wurtzite CoO(0001) with 5.7 bridging OH per nm² (a model of cobalt's native oxide) versus amorphous SiO2 with 4.1 OH per nm², initial uptake of HfCl4 after the inhibitor aniline (100 Pa; a full layer wherever it stays), p_precursor = 10 Pa
functional: transition-state theory on HSE06-D3(BJ)//r2SCAN+rVV10 (no better than guessing on published processes)
remark: r2SCAN+rVV10 missed its lab check on sticking probabilities; first steps on ideal surfaces, not a film's selectivity; one patch of a glass that a learned potential made; the slab has a lower form; this approach missed its lab check on selectivity; uptake on oxidised Co may be too high
log10(rate on oxidised Co / rate on SiO₂) at 150 °C: 0.0
log10(rate on oxidised Co / rate on SiO₂) at 250 °C: 0.0
log10(rate on oxidised Co / rate on SiO₂) at 350 °C: 0.0